First-principles data

| formula | space group | functional | result |
|---|---|---|---|
| LiCu2VS4 | P-42m | DFT-LDA | elastic stiffness constant C33 43.96 GPa; elastic stiffness constant C44 4.33 GPa; highest Gamma-point phonon wavenumber of the calculated cell 496.9 cm-1; Poisson's ratio (Voigt–Reuss–Hill average) 0.305 |
| YAg2Ga2 | I4/mmm | HSE06 hybrid DFT | elastic stiffness constant C33 114.7 GPa; elastic stiffness constant C44 35.40 GPa; Poisson's ratio (Voigt–Reuss–Hill average) 0.353; longitudinal wave velocity of the polycrystalline aggregate 4.043 km/s; polycrystalline transverse sound velocity 1.925 km/s; Θ_D (elastic) 238.2 K |
| B3BiP2 | P3m1, #156 | r2SCAN meta-GGA | elastic stiffness constant C33 325.0 GPa; elastic stiffness constant C44 93.49 GPa; Poisson's ratio (Voigt–Reuss–Hill average) 0.179; longitudinal wave velocity of the polycrystalline aggregate 6.757 km/s; polycrystalline transverse sound velocity 4.223 km/s; Θ_D (elastic) 569.3 K |
| InPd2Sn | P4/mmm, #123 | HSE06 hybrid DFT | elastic stiffness constant C33 148.2 GPa; elastic stiffness constant C44 29.62 GPa; Poisson's ratio (Voigt–Reuss–Hill average) 0.403; longitudinal wave velocity of the polycrystalline aggregate 3.838 km/s; polycrystalline transverse sound velocity 1.550 km/s; Θ_D (elastic) 199.7 K |
| BiIn4Ni | P4/mmm, #123 | DFT-LDA | elastic stiffness constant C33 115.9 GPa; elastic stiffness constant C44 6.16 GPa; Poisson's ratio (Voigt–Reuss–Hill average) 0.396; longitudinal wave velocity of the polycrystalline aggregate 3.181 km/s; polycrystalline transverse sound velocity 1.318 km/s; Θ_D (elastic) 153.8 K |
| ScInSe2 | R3m | DFT (PBEsol) | elastic stiffness constant C33 99.45 GPa; elastic stiffness constant C44 24.05 GPa; Poisson's ratio (Voigt–Reuss–Hill average) 0.262; longitudinal wave velocity of the polycrystalline aggregate 3.845 km/s; polycrystalline transverse sound velocity 2.183 km/s; Θ_D (elastic) 249.7 K |
| TaTi2Al4 | I4/mmm | DFT (PBEsol) | elastic stiffness constant C33 202.9 GPa; elastic stiffness constant C44 80.30 GPa; Poisson's ratio (Voigt–Reuss–Hill average) 0.247; longitudinal wave velocity of the polycrystalline aggregate 6.423 km/s; polycrystalline transverse sound velocity 3.724 km/s; Θ_D (elastic) 488.4 K |
| Nb3W3Ge2Si | P-62m | DFT (PBEsol) | elastic stiffness constant C33 327.1 GPa; elastic stiffness constant C44 139.6 GPa; Poisson's ratio (Voigt–Reuss–Hill average) 0.290; longitudinal wave velocity of the polycrystalline aggregate 5.727 km/s; polycrystalline transverse sound velocity 3.112 km/s; Θ_D (elastic) 414.3 K |
| CaNiRuSi2 | I-4m2, #119 | DFT (PBEsol) | elastic stiffness constant C33 196.2 GPa; elastic stiffness constant C44 81.51 GPa; orientationally averaged unscreened plasma frequency 4.264 eV; Drude plasma frequency for light polarized in the basal plane 3.994 eV; c-axis Drude plasma frequency 4.759 eV; product of resistivity and electron mean free path, averaged over directions 15.18 10⁻¹⁶ Ω m² |
| Al2PtSrZn | I4mm, #107 | HSEsol | elastic stiffness constant C33 118.8 GPa; elastic stiffness constant C44 42.67 GPa; Poisson's ratio (Voigt–Reuss–Hill average) 0.309; longitudinal wave velocity of the polycrystalline aggregate 4.195 km/s; polycrystalline transverse sound velocity 2.206 km/s; Θ_D (elastic) 270.3 K |
| CuGe2InO6 | R3, #146 | DFT (PBEsol) | elastic stiffness constant C33 232.2 GPa; elastic stiffness constant C44 74.82 GPa; Poisson's ratio (Voigt–Reuss–Hill average) 0.281; longitudinal wave velocity of the polycrystalline aggregate 6.444 km/s; polycrystalline transverse sound velocity 3.556 km/s; Θ_D (elastic) 544.1 K |
| C2SnZnZr4 | P-6m2, #187 | DFT (PBEsol) | elastic stiffness constant C33 210.5 GPa; elastic stiffness constant C44 45.61 GPa; Poisson's ratio (Voigt–Reuss–Hill average) 0.287; longitudinal wave velocity of the polycrystalline aggregate 5.522 km/s; polycrystalline transverse sound velocity 3.018 km/s; Θ_D (elastic) 388.9 K |